| Formula | Case | Method | ∠C–H–V [°] |
|---|---|---|---|
| 4H-silicon carbide | pair made of the hydrogen interstitial and a vanadium-for-silicon substitution, 4H polytype, charge 0, Cs symmetry, atom: the defect's H, with 1 C and 1 V as neighbours | DFT-r2SCAN | 127 |